Calculated properties

compound, space group, case, theory, remark, calculated band gap Eg [eV]
orthorhombic RbH2SeI, "Pmma, No. 51", -, HSE06, -, 4.51
rhombohedral Bi2BeK2Cs2, "R-3m, No. 166", -, r2SCAN+D3(BJ), -, 0.89
rhombohedral ordered In0.75Ga0.25P0.75Sb0.25, "R3m, No. 160", -, PBEsol+D3(BJ), -, 0.00
SrAl2H2, P-3m1, on the lattice of SrGa2H2, HSE06, -, 0.00
Pt2CuGa, P4/mmm, -, HSE06, -, 0.00
tetragonal CrYSi, "P4/nmm, No. 129", -, HSE06, not the ground state; doubtful, 0.00
orthorhombic Y3SbTe2, "Immm, No. 71", -, HSE06, -, 0.00
monoclinic ordered In0.25Al0.75As0.25Sb0.75, "Pm, No. 6", -, HSE06, -, 0.85
monoclinic ZnMgCdTe3, "Cc, No. 9", -, DD-PBE0, -, 2.28
cubic PtTiSi, "F-43m, No. 216", under an applied pressure of 3 GPa, HSE06, -, 1.64
tetragonal PbCdCu2S4, "I-42m, No. 121", with the lattice vectors of Cu2CdGeS4, HSE06, -, 0.40
orthorhombic RuP, "Cmcm, No. 63", -, HSE12s+SOC, -, 0.00
cubic AlLiCs2Cl6, "Fm-3m, No. 225", (111) in-plane biaxial strain of +2.25%, HSE06, -, 5.25
trigonal Al3In3NP5, "P3m1, No. 156", uniaxial [1-100] strain of +1%, HSE06, -, 0.28
tetragonal Co2YP2, "I4/mmm, No. 139", "(100) biaxial strain, ε∥ = -2.4%, ε⊥ = 0", HSE06, -, 0.00
tetragonal AlB2As3, "I-4m2, No. 119", under an applied pressure of 2.5 GPa, r²SCAN, -, 0.85
CsH2N, P1, -, HSE06, -, 3.14
Ti2CuAl3, R-3m, +1.5% biaxial strain in the (11-20) plane, LDA, -, 0.00
NaIrS2, R-3m, -, CAM-B3LYP, -, 5.03
triclinic RuLaBa2O6, "P-1, No. 2", under an applied pressure of 4 GPa, HSE06, not the ground state, 2.18
monoclinic ordered In0.75Al0.25Sb0.5As0.5, "C2, No. 5", -, vdW-DF-cx, doubtful: the gap is so narrow that the bands may be crossed or inverted, 0.07
Li2HgSnSeTe3, Cm, +1.6% uniaxial strain along [010], evGW@r2SCAN, -, 1.52
rhombohedral ordered MgSe0.25Te0.75, "R3m, No. 160", "(0001) biaxial strain, ε∥ = -2.4%, ε⊥ = 0", optB88-vdW, -, 2.01
triclinic PN2F5, "P1, No. 1", -, DD-RSH-CAM, -, 15.58
tetragonal Hg3SSe2, "I-4m2, No. 119", with the lattice vectors of Cd3SSe2, r2SCAN0, "doubtful: the run may have ended in a false, metastable or unconverged electronic or spin state", 0.20
Al2CS, I-42d, -, LDA, -, 1.53
CdSnTe2, R-3m, on the lattice of MgSnTe2, LDA, -, 0.00
cubic AlZnRhIr, "F-43m, No. 216", "(110) biaxial strain, ε∥ = -2.4%, ε⊥ = 0", HSE06, -, 0.00
tetragonal Ga2ZnSiN4, "I-42m, No. 121", -, DD-r2SCANH+SOC, -, 4.53
Sc2RuCd2, I4/mmm, -, rev-vdW-DF2, -, 0.00
orthorhombic NiCoRuW, "Pmmm, No. 47", (001) in-plane biaxial strain of +3%, HSE06, -, 0.00
orthorhombic VNb3C2N2, "Pmm2, No. 25", -, HSE06, -, 0.00